r²SCAN+rVV10 run on dried amorphous SiO2 substrate with exposed, strained silicon sites and 1.4 × 10¹⁴ free OH groups per cm², C atom (bonded to H, N and C) of intact adsorbed pyrrole, coverage = 0.69/nm2 (remark: one small patch, and a learned potential made the glass; the surface is metastable, as it has a lower form) finished: d_C-H = 1.08 angstrom, d_C-N = 1.32 angstrom, bond length d(C-C) = 1.41 angstrom, height above the topmost non-hydrogen atom of the adsorbate-free surface = 0.3 angstrom
r²SCAN+rVV10 run on O/RuAl(110) with 1.0 O atoms nm⁻² adsorbed on the originally clean surface, removal of one surface atom as Ru(g), 1.00 nm² surface cell (remark: not checked against measurements; an upper bound; r2SCAN+rVV10's magnetism here may be an artefact) finished: energy of removal at the most favourable site found, using surface ligands where any are needed = 7.56 eV